## SnAg3Cl7 (Cm)
r²SCAN+rVV10 results
energy spacing of the two uppermost valence bands: 0.27 eV

## AcLi2KCl6 (R3)
r²SCAN+rVV10 results
energy spacing of the two uppermost valence bands: 0.03 eV

## Ca4SbAsO (I4mm)
DFT-r2SCAN results
energy spacing of the two uppermost valence bands: 0.00 eV

## C11H15N3O3S (P-1)
r²SCAN+rVV10 results
energy spacing of the two uppermost valence bands: 0.05 eV

## InCa11P9 (Iba2)
DFT-r2SCAN results
energy spacing of the two uppermost valence bands: 0.12 eV

## N2H8P2O6F2 (C2/c)
r²SCAN+rVV10 results
energy spacing of the two uppermost valence bands: 0.00 eV

## AlBa3P3 (Cmce)
r²SCAN+rVV10 results
energy spacing of the two uppermost valence bands: 0.00 eV

## La4N2S3 (C2/c)
DFT-r2SCAN results
energy spacing of the two uppermost valence bands: 0.00 eV

## ZrH2Te (R3m)
DFT-r2SCAN results
energy spacing of the two uppermost valence bands: 0.79 eV

## CuNa2Rb3P2 (P63/mmc)
r²SCAN+rVV10 results
energy spacing of the two uppermost valence bands: 0.00 eV

## TaScPtO6 (P42nm)
DFT-r2SCAN results
energy spacing of the two uppermost valence bands: 0.00 eV

## SrLi2I4 (C2/m)
r²SCAN+rVV10 results
energy spacing of the two uppermost valence bands: 0.20 eV

## CsAtF (I4/mmm)
r²SCAN+rVV10 results
energy spacing of the two uppermost valence bands: 0.88 eV

## SrBrCl (P21/m)
r²SCAN+rVV10 results
energy spacing of the two uppermost valence bands: 0.00 eV

## orthorhombic CaGe2O5
DFT-r2SCAN results
energy spacing of the two uppermost valence bands: 0.00 eV

## TlHF2 (I4/mcm)
DFT-r2SCAN results
energy spacing of the two uppermost valence bands: 0.07 eV

## Pd2Bi2O7 (Fd-3m)
DFT-r2SCAN results
energy spacing of the two uppermost valence bands: 0.00 eV

## ZnV2O6 (P-31m)
DFT-r2SCAN results
energy spacing of the two uppermost valence bands: 0.20 eV

## BaAgTlCl6 (P312)
r²SCAN+rVV10 results
energy spacing of the two uppermost valence bands: 0.00 eV

## BaCl2O8 (Fddd)
DFT-r2SCAN results
energy spacing of the two uppermost valence bands: 0.00 eV

## Ag2HgSiTeS3 (Cm)
r²SCAN+rVV10 results
energy spacing of the two uppermost valence bands: 0.66 eV

## Cs6H3IBr2 (C2/m)
r²SCAN+rVV10 results
energy spacing of the two uppermost valence bands: 0.00 eV

## GaScO3 (Pnma)
DFT-r2SCAN results
energy spacing of the two uppermost valence bands: 0.00 eV

## C12H8CdN4O2 (P21/c)
r²SCAN+rVV10 results
energy spacing of the two uppermost valence bands: 0.00 eV